| Formula | Symmetry | Case | Functional | Result |
|---|---|---|---|---|
| In3AlSbP2As | Ima2 | - | r²SCAN | average electron effective mass 0.07 m_e |
| LaRh2PtB | P2/m | Hf_La center, 1 in 6 | GGA-PBEsol | N(E) within ~0.4 eV of EF 0.313 states/eV per atom |
| MgCo4Ge6 | I-42m | (001)-oriented surface, 12.9 Å film | HSE | workfunction 5.01 eV |
| LaCoBC | P4/nmm | - | HISS | calculated electronic band gap 0.00 eV |
| KNaHg2Br6 | R-3 | (11-20)-oriented surface, 10.7 Å film | EV93 | calculated electronic band gap 2.83 eV |
| Fe2CoPd9 | P4/mmm | Zn_Co center, 1 in 4 | r2SCAN+rVV10 | total magnetic moment per cell 44.52 μB; highest spin magnetic moment among all atomic sites 3.546 μB |
| RbCuCl3 | C2/c | - | r²SCAN | calculated largest Eg near the Fermi energy 3.526 eV; calculated E_gap (HOMO-LUMO) 0.920 eV |
| ZrSn4S2Se8 | P3m1 | V_Sn^0 center (site 3 of 4), 45-atom cell, from the pure elements | rVV10 | defect formation energy 3.85 eV |
| MgPb2Se3 | P-3m1 | (10-10) surface, 10.8 Å film | r²SCAN | surface energy 0.46 J/m² |
| Ti5WGe2Si2 | Cmmm | (100)-oriented surface, 5.3 Å film | HSE | calculated electronic band gap 0.00 eV |
| Mg3TaPd4 | P4/mmm | vanadium replacing tantalum, 1 in 4 | GGA-PBEsol | energy of substitution 0.43 eV |
| Ga2BAs2Sb | Imm2 | - | optB88-vdW | calculated electronic band gap 0.56 eV |